DFT results

1. MoF6* → MoF5* + F* on Mo(110) with 7.1 × 10¹⁴ F atoms/cm² present beforehand, 1.12 nm² surface supercell: harmonic transition-state theory on rev-vdW-DF2 (remark: this method missed its lab check on clean surfaces' barriers; the layer rearranges into a higher form than its reference, and a lower one may exist; an adsorbed state may be short-lived; no saddle, as the path falls straight to the products; further bonds break past the saddle) log10 of the forward rate constant in s⁻¹ at 200 °C 11.0, log10 of the forward rate constant in s⁻¹ at 300 °C 11.0, log10 of the forward rate constant in s⁻¹ at 400 °C 10.9
2. the reaction NH2* → NH* + H* on Ir(111): harmonic transition-state theory on r²SCAN+rVV10//rev-vdW-DF2 (remark: the same calculation in rev-vdW-DF2 missed its lab check on barriers) log10 of the forward rate constant in s⁻¹ at 200 °C 3.7, log10 of the forward rate constant in s⁻¹ at 300 °C 5.4, log10 of the forward rate constant in s⁻¹ at 400 °C 6.6, log10 of the reverse reaction rate per site in s⁻¹ at unit coverages and 300 °C 1.9
3. CH3CCH3_ads → CH3CCH2_ads + H_ads on aluminum-terminated Al3Ti(110): harmonic transition-state theory on r²SCAN+rVV10//rev-vdW-DF2 (remark: the same calculation in rev-vdW-DF2 missed its lab check on barriers) log10 of the forward rate constant in s⁻¹ at 200 °C 1.4, log10 of the forward rate constant in s⁻¹ at 300 °C 3.4, log10 of the forward rate constant in s⁻¹ at 400 °C 4.8, log10 of the reverse reaction rate per site in s⁻¹ at unit coverages and 300 °C 4.7
4. the reaction Al(dmap)(CH3)* → Al(CH3)* + dmap* on Ni(111), dmap: 1-dimethylamino-2-propoxide: harmonic transition-state theory on optB88-vdW//rev-vdW-DF2 (remark: the same calculation in rev-vdW-DF2 missed its lab check on barriers) log10 of the forward rate constant in s⁻¹ at 200 °C 3.4, log10 of the forward rate constant in s⁻¹ at 300 °C 5.0, log10 of the forward rate constant in s⁻¹ at 400 °C 6.1, log10 of the reverse reaction rate per site in s⁻¹ at unit coverages and 300 °C 8.0